Calculated properties

DFT (PBEsol) predicts that the band of the rock of CH3 bonded to N (the 2nd highest in wavenumber of 4 such; one mode per cell) at the reacting site before the step NMe2* → NMe* + CH3* (earlier: NMe2 is adsorbed alone) on pristine Mo(110) (1.1 nm² supercell) (remark: such values missed their lab check in r2SCAN+rVV10) has a vibrational frequency in the harmonic approximation of 1071 cm^-1. RPBE on rescaled r²SCAN geometries gives a free-standing 1.09 nm diameter [110] nanowire of Al₃Ru₂ (I4/mmm, No. 139) (30-atom Al₁₈Ru₁₂ repeat unit) (remark: functionals differ widely on its moments; its moments gain little, and may vanish with more k-points) a g(E_F), electronic density of states per atom at the Fermi level of 0.579 states/(eV atom). PBEsol ΔSCF on r²SCAN+rVV10 geometries gives a surface Ta atom (bonded to 5 N, and to O of the adsorbate; 0.4 Å below the adsorbate-free surface's top heavy atom; one of 2 alike) beside intact adsorbed O3 on clean c-TaN(100) with a distorted structure (coverage 0.65 × 10¹⁴ cm⁻²) (remark: its lab check passed, but had no case like this; the thin slab distorts; the surface is metastable, as it has a lower form; the slab is probably too thin, so it may be 0.4 eV off; at best metastable, as a reacted form is lower) a Ta 4f7/2 BE shift from the substrate signal of -0.12 eV. HSE06 on r²SCAN geometries gives an O atom (bonded to 2 Ga and 2 Zn; to 2 Ga and 1 Zn without the defect; 3.39 Å from the defect) at an O vacancy holding one H (charge -1; as H on metal; the missing O was bonded to 2 Ga and 2 Zn; nearest metals Zn at 1.3 Å, Ga at 1.9 Å, Ga at 2.4 Å, Zn at 2.5 Å and Zn at 2.9 Å) in amorphous phase of In-Ga-Zn-O with 1:1:4 cation stoichiometry (remark: such values missed their lab check; a learned potential made the glass; metals trap two of the electrons, and in HSE06 such forms are almost never as stable as charge +1; the sign means little, as η is near 1) a C_Q (e²qQ/h) of ¹⁷O of 3.60 MHz. LAK on r²SCAN geometries gives an O atom (bonded to 3 In and 1 Zn; 3.35 Å from the defect) at an O vacancy (charge +2; the missing O was bonded to 2 In and 2 Ga; nearest metals In at 2.2 Å, Ga at 2.3 Å, Ga at 2.4 Å, In at 2.7 Å and Ga at 3.3 Å) in InGaZnO₄ with an amorphous structure (remark: such values missed their lab check; a learned potential made the glass) a C_Q (e²qQ/h) of ¹⁷O of -1.38 MHz. HSE06 on r²SCAN+rVV10 geometries predicts that an isolated slab with 6 metal-atom layers built from bulk ferroelectric Pca21 ZrO₂ in the (001) orientation (1 by 2 cell, polar axis c, positive face takes up 3 OH⁻ and negative face an equal number of H⁺ per 53 Å² cell) (remark: not checked against measurements; includes the effect of the field from its faces' net charge; rough, as the bare film leaves this phase) has a ΔE_rxn per pair of charges added to the faces (clean-slab reference, H₂O consumed, exothermic if negative) of -1.180 eV. DD-RSH-CAM gives arsenic on the cadmium site in CdMg₃Te₄ (P-43m, No. 215) (ordered alloy) (remark: this charge state isn't settled) a d_NN(As–Te) at q = +2 of 2.69 Å and an As dopant offset from the lattice site at q = +2 of 0.01 Å. TASK on r²SCAN geometries predicts that cubic ZnS (F-43m) doped with Br on 6.25% of the S sites (1.6×10²¹ cm⁻³) (regularly spaced neutral dopants, constrained to the pristine r2SCAN cell, no SO coupling) (remark: not checked against measurements) has a free-electron density normalized to the dopant density (n/N_dop) of 1.